DFT results

compound  system  method  remark  result
InAs  titanium on the indium site, net charge +1 per defect, number density 1 x 10^20/cm^3, scattering by free charge carriers excluded  PBEsol (partly with r2SCAN force constants) + T-matrix and Boltzmann transport  the same calculation in r2SCAN missed its lab check on dopants that give free carriers; the defect's scattering is probably a little low; the host's gap nearly or wholly closes in this functional  lattice thermal conductivity κL at 300 K including only the force-constant perturbation of the defect 13.3 W/(m·K)
Si44N62H26 model of a-SiN:H with 20% hydrogen content  one NO molecule, at the top of the barrier in one periodic cell's bottleneck, closest contact 2.04 Å between O of the gas and H of the glass, opening centred 1.28 Å from the nearest atom of the undisturbed structure  r2SCAN+rVV10  the glass is a bond-switching model; the search can miss sites where the gas takes an electron or reacts; for the intact gas, which may also react with the glass; the gas reacts beyond the saddle  highest harmonic vibrational wavenumber of the guest in the rigid glass 1690 cm⁻¹; 2nd highest harmonic vibrational wavenumber of the guest in the rigid glass 410 cm⁻¹; 3rd highest guest harmonic frequency in the frozen-host approximation 330 cm⁻¹; 4th highest guest harmonic frequency in the frozen-host approximation 290 cm⁻¹; 5th highest guest harmonic frequency in the frozen-host approximation 230 cm⁻¹
clean Cu(111)  (diisopropylamino)silane adsorbed on a full inhibitor layer of aniline (bound by aniline → C6H6N* + ½ H2; 5.4 per nm²), surface cell area 1.48 nm²  transition-state theory on optB88-vdW//r2SCAN+rVV10  not checked against measurements; with estimated vibrations  log10 of the molecular desorption rate constant in s⁻¹ at 150 °C 12.0
free pair of neutral potassium and strontium atoms  state: lowest found, ratio: interaction energy / unscreened nuclear repulsion energy  scalar-relativistic r2SCAN  not checked against measurements  screening function at an interatomic distance of 3.25 Å 0.000136; screening function at an interatomic distance of 3.5 Å 3.73e-05; screening function at an interatomic distance of 3.75 Å -3.3e-05; screening function at an interatomic distance of 4 Å -7.78e-05
third transition state in the aqueous cleavage of the Ge-O bond of GeF3-OGe(OH)3 (a cluster model of GeO2) by HF with H3O⁺  3 further explicit waters, etchant at 1 mol/L, its parts already together, associative path; at this point: H transfer  ωB97M-V/SMD//B3LYP-D4  -  Ge-O Wiberg bond order (bond to the leaving group) 0.47; IAO atomic charge at the Ge centre 1.87 e; intrinsic atomic orbital (IAO) charge of the departing oxygen -0.83 e
SF6 adsorbed on the bare (111) facet of Ir  molecular adsorption, coverage 0.98 nm⁻²  vdW-DF2  the same calculation in r2SCAN+rVV10 missed its lab check; at best metastable, as a reacted form is lower in r2SCAN+rVV10  adsorption energy (negative if bound) -0.25 eV
decomposition of adsorbed Ta(N(CH3)2)(NH2) to adsorbed Ta(NH2) and N(CH3)2 on the nitrogen-terminated (10-11) surface of ε-TaN  -  RPBE//rev-vdW-DF2  this method puts whole depositions too far uphill  surface reaction energy ΔE, each adsorbate in its own cell 0.12 eV
an isolated pair of neutral Cs and Hg atoms  lowest electronic state found, relative to the separate atoms  scalar-relativistic MP2  not checked against measurements  interaction energy ΔE_int at 1 Å 376.4 eV; interaction energy ΔE_int at 1.1 Å 242.1 eV; interaction energy ΔE_int at 1.2 Å 158.4 eV; interaction energy ΔE_int at 1.3 Å 105.5 eV; interaction energy ΔE_int at 1.4 Å 71.54 eV; interaction energy ΔE_int at 1.5 Å 49.22 eV